Compound; Symmetry; Case; Functional; Remark; Result
Sr3Al2Sn4(010) slab; C2/m, monoclinic; slab thickness = 4.5 Å; DFT-r2SCAN; -; "mean distance to the nearest neighbour 3.026 Å; distance between the film's outermost nuclei 3.258 Å; shortest distance between two atoms 2.791 Å"
Cs2Cu3HfF12; R-3m, rhombohedral; neutral cesium interstitial (Cs(i)), 36-atom supercell; DFT-r2SCAN; not the ground state; largest shift of a host atom 1.520 Å
Mg3Ag2Al7; R-3m, rhombohedral; silicon substituting for aluminum (Si(Al)) (7-fold site), substituted fraction x = 1/28; DFT-r2SCAN; doubtful; density of states within about 0.4 eV of the Fermi level 0.314 states/eV per atom
BaPdSn(001) slab; P213, cubic; slab thickness = 7.1 Å; HISS; -; density of states within about 0.2 eV of the Fermi level 0.545 states/eV per atom
TiRhAs; P31m, trigonal; neutral vacant arsenic site (Va(As)) (next to 6 Rh and 3 Ti), 27-atom host supercell, chemical potentials taken from the elemental phases; r2SCAN+SOC; -; defect formation energy 1.83 eV
RbNa2TaSe4(100) slab; I-42m, tetragonal; slab thickness = 7.5 Å; DFT-r2SCAN; -; electron affinity 3.46 eV
MgCo2As2; Fmmm, orthorhombic; -; PBEsol+DMFT; -; "largest lasting moment of a d shell in the paramagnet 0.281 μB; largest instantaneous moment of a d shell 1.375 μB; mass enhancement of the quasiparticles 1.514"
Mg3Y3Zn2Al; -; thin film exposing the (10-10) face, approximately 13 Å thick, indexed in the ordered unit cell, with Gd on the outermost Y sites; DFT-HSE06; -; "density of states within about 0.2 eV of the Fermi level 0.513 states/eV per atom; spin polarisation near the Fermi level 3.14 %; largest spin moment on one atom 7.372 μB"
Y4P3Bi; Pm-3m, cubic; -; LAK; doubtful: it includes the strain energy of another functional's geometry; energy of formation -1.43 eV per atom
CsK2InCl6; R3, rhombohedral; neutral indium interstitial (In(i)), 40-atom supercell; DFT-PBEsol; -; "net spin moment of the cell 1 μB; largest spin moment on one atom 0.344 μB"
SrTcO3; C2/m, monoclinic; -; DFT-HSE06; -; calculated smallest direct gap 1.583 eV
MgLa2Pt2Al3(010) slab; Cm, monoclinic; slab thickness = 6.5 Å; DFT-r2SCAN; -; work function 3.35 eV